DFT results

- clean (111)-oriented Cu2O surface, surface Cu atom (bonded to 2 O; 0.7 Å below the adsorbate-free surface's top heavy atom) beside reacted GaMe3 (split into C2H6Ga (on O) and CH3O (with O from the slab, with no bond to the surface)), coverage 0.81 per nm²: r²SCAN ΔSCF on r²SCAN+rVV10 geometries (remark: its lab check passed, but had no case like this; another termination may be more stable; the surface is metastable, as it has a lower form; includes a rearrangement of the slab; other products may be lower; less sure for a transition metal in a compound) Cu 2p3/2 chemical shift referenced to the substrate's own Cu 2p3/2 line 0.23 eV, Cu 2p3/2 BE shift from the substrate line (initial-state part only) 0.15 eV, core-hole screening contribution to the Cu 2p3/2 BE shift relative to the substrate signal 0.08 eV
- adsorbate-free Rh(111) surface, ordered monolayer of the thiol C11H22S (R-SH → RS* + ½ H2, R = undec-10-enyl), 4.6 molecules per nm², 2 per cell: rev-vdW-DF2 (remark: this kind of calculation missed its lab check; such changes were mostly too negative) work function shift relative to the uncoated surface -1.42 eV
- amorphous InGaZnO4 of low density (5.53 g/cm³), O atom (of a hydroxyl; neighbours Ga at 2.01 Å (which has 5 O), Zn at 2.02 Å (5 O), Ga at 2.21 Å (5 O); H at 0.976 Å; 0.98 Å from the defect) at two interstitial H from a split H2 (charge 0; as one H on metal and a hydroxyl; the metals nearest to either H are Zn at 1.6 Å, Ga at 2.4 Å, Zn at 2.5 Å, Ga at 2.6 Å and Zn at 2.7 Å): LAK ΔSCF on r²SCAN geometries (remark: a learned potential made the glass) ΔBE(O 1s) relative to the O mean in the defect-free film 1.49 eV
- HfZrO4 (Pc, monoclinic), strontium on the hafnium site complexed with strontium on the hafnium site (Sr_Hf–Sr_Hf), polar orthorhombic phase, Hf and Zr in alternate (001) planes, charge -1, spin 1/2, about C1 symmetry, nucleus: Zr with 7 O at 2.03 to 2.38 Å, 2.11 Å from the atom with the most spin: HSE06 hybrid DFT (remark: this charge is never the stable one) integrated spin magnetization in the atom's Voronoi volume -0.013 electrons, local s-channel spin population (PAW-sphere projection) -0.003 electrons, site-projected net spin of p character (PAW sphere) -0.001 electrons, d contribution to the site's PAW-sphere spin magnetisation -0.010 electrons
- amorphous In-Ga-Zn oxide (In:Ga:Zn = 2:3:1), O atom (bonded to 1 In and 2 Ga; 3.25 Å from the defect) at an O vacancy holding one H (charge -1; as H on metal; the missing O was bonded to 2 In and 2 Ga; nearest metals Ga at 1.8 Å, In at 2.4 Å, Ga at 2.5 Å, In at 3.1 Å and In at 3.3 Å): LAK on r²SCAN geometries (remark: such values missed their lab check; a learned potential made the glass; it may ionize in a larger cell; metals trap two of the electrons, and in HSE06 such forms are almost never as stable as charge +1) C_Q (e²qQ/h) of ¹⁷O 5.39 MHz
- amorphous SiO2 with a surface OH density of 4.1 nm⁻², band of the Si-O stretch of OH bonded to Mo and Si (one mode per cell) at the reacting site before the step O-H* + O-MoCl4* → (O)2MoCl3* + HCl (earlier: MoCl5 binds at O-H and loses Cl as HCl), 1.5 nm² cell: DFT (PBEsol) (remark: one small patch, and a learned potential made the glass) average length of the bonds undergoing the stretching vibration 1.674 Å
- cubic RhAl (Pm-3m, cubic), sulfur at an interstitial site (S_i), under 1 bar each of H2S and H2, if no compound forms: RPBE on rescaled r²SCAN geometries (remark: not checked against measurements; the small cell strains the interstitial, raising its energy) common logarithm of the equilibrium S-to-host atom ratio in solid solution at 100 °C -75.7, common logarithm of the equilibrium S-to-host atom ratio in solid solution at 400 °C -42.9, common logarithm of the equilibrium S-to-host atom ratio in solid solution at 800 °C -27.6
- amorphous-phase In2O3, In atom (bonded to 6 O at 2.10 to 2.22 Å), defect-free, quenched sample 7: r2SCAN meta-GGA (remark: such values missed their lab check, which had only other elements; a learned potential made the glass) indium-115 quadrupolar coupling C_Q 135 MHz, electric-field-gradient (EFG) asymmetry η 0.27
- trigonal ZrS2 (P-3m1, trigonal), 1T polytype, in tension along [0001], other stresses relaxed: optB88-vdW (remark: not checked against measurements) nominal tensile strain at the stress maximum 12.5 %
- amorphous Ta2O5 sandwiched between TiN(001) electrodes with 5.2 additional O atoms/nm², Ta atom (bonded to 6 O at 1.87 to 2.18 Å; bonded to the added O; 3.2 Å into the amorphous Ta2O5 from the electrode's outer plane) at interstitial O (1.8 Å into the amorphous Ta2O5 from the electrode's outer plane) in a stack: LAK ΔSCF on r²SCAN geometries (remark: atoms' shifts narrowly missed their lab check; one small model of the interface; includes a wider rearrangement of the stack; a final state screened by an electron from the metal, up to 1 eV under the poorly screened one; the shift's zero is unsure by a few tenths of an eV) ΔE_B(Ta 4f) relative to the mean E_B 3 to 5.5 Å from the metal in amorphous Ta2O5 without the defect -0.19 eV
- shorted FeCAP made of (001)-oriented Pca21 Hf0.5Zr0.5O2 and (100)-oriented, oxygen-terminated RuO2 electrodes, 8 cation planes thick, ordered alloy, rutile RuO2 strained to fit the film, abrupt single-domain model, polarization counted from cubic fluorite, with 1/2 N added for each outermost cation at its top interface: LDA on r²SCAN+rVV10 geometries (remark: not checked against measurements; an energy is sensitive to spin) energy of the up-polarized state relative to the down-polarized state -0.58 J/m2
- (Zn, Ta) co-doped SrZrO3 perovskite (1 Zn and 2 Ta on Zr sites per 8 f.u.), lowest arrangement found, stress-free, space group P-1, pseudocubic axes a ≤ b ≤ c: r²SCAN+rVV10 (remark: not checked against measurements) unit-cell edge length a 4.053 Å, length of lattice vector b 4.063 Å, c-axis lattice constant 4.070 Å, V per formula unit 67.02 Å³, average bond angle at the anions bridging octahedra 158.2 deg, largest cell-angle deviation Δθ_max from 90° 0.2 deg